compound, space group, case, method, remark, result
Co4W2Si3Ge, Amm2, -, r2SCAN+rVV10, -, average DOS within approximately ±0.4 eV of the Fermi level 0.655 states/eV per atom; enthalpy of mixing ΔH_mix from the I4/mmm end members Co2WSi2 and Co2WGe2 0.911 meV/atom
Sr7In3O2, P2/m, "Ge at the In position (Ge_{In}) (next to 2 In and 10 Sr), 1 of 6 replaced", LDA, doubtful: it includes the strain energy of another functional's geometry, ΔE_sub -0.1 eV
SnSi3, P3m1, "neutral Sn vacancy (site 1 of 3), 36-atom cell", r²SCAN, -, average DOS within approximately ±0.4 eV of the Fermi level 0.193 states/eV per atom
Ti4Co5Ag, P4/mmm, "(110) slab, 6.3 Å thin film", r²SCAN, -, work function 4.4 eV